Formula & Space group & System & Functional & Remark & Result \\
\hline
LuH2O2Cl & Pnma & N_O (site 1 of 2), 1 in every 16 substituted & DD-RSH-CAM & doubtful: the result may have an error that comes from the set-up or the analysis & largest spin moment on one atom 0.278 μB \\
(010)-oriented Sc2CuGa2 surface & C2/m & 8.2 Å thick & AM05 & - & work function 3.46 eV \\
Hf2Ag7Au & Amm2 & - & r2SCAN+SOC & doubtful: it includes the strain energy of another functional's geometry & energy of mixing from HfAu4 and HfAg4 in the I4/mmm structure 15.74 meV/atom \\
ordered Ba0.25Sr0.75O2 & Pmm2 & - & AM05 & - & hole mass (harmonic mean over directions) 2.135 m_e \\
LaAuAs & P3m1 & - & PET-OMAD-S (machine-learned potential) & without LO-TO splitting & top optical phonon 176 cm-1 \\
(10-10)-oriented IrNi surface & R-3m & 6.1 Å thick & r2SCAN+rVV10 & - & density of states within about 0.2 eV of the Fermi level 1.500 states/eV per atom \\
MnRh2Pd6 & C2/m & - & DFT-r2SCAN & not the ground state & mean distance from Rh to its 12 nearest neighbours 2.733 Å \\
BSiPN4 & R3 & neutral V_N (3-fold site), simulation box of 56 atoms & DFT-PBEsol & - & net spin moment of the cell 1 μB; largest spin moment on one atom 0.101 μB \\
Sr4NiPt11Ga16 & I4mm & - & GAM & - & density of states within about 0.4 eV of the Fermi level 0.409 states/eV per atom \\
(10-10)-oriented Pt3Cu2 surface & P-3m1 & 4.7 Å thick & BEEF-vdW & - & work function 5.48 eV \\
dreyerite (BiVO4) & - & Ag_V, 1 in every 6 substituted & WC & doubtful: it includes the strain energy of another functional's geometry & substitution energy 12.38 eV \\
MnAl6 & Cmcm & - & r2SCAN+rVV10 & - & density of states within about 0.4 eV of the Fermi level 0.308 states/eV per atom \\
HfTi2C & Cmmm & neutral V_Ti, vs. pure elements, 36 atoms/cell & SevenNet-0 (machine-learned potential) & - & defect formation energy 2.86 eV \\
TiPt12Sn3 & P4/mmm & neutral V_Pt (site 4 of 5), simulation box of 32 atoms & r2SCAN+SOC & - & density of states within about 0.4 eV of the Fermi level 0.332 states/eV per atom \\
(110)-oriented Rh2CoSe6 surface & C2/m & 3.6 Å thick & MACE-MPA-0 (machine-learned potential) & - & surface energy 0.66 J/m2 \\
Zr3In2Al & P4/mmm & - & BEEF-vdW & doubtful: it includes the strain energy of another functional's geometry & energy of formation -0.34 eV/atom \\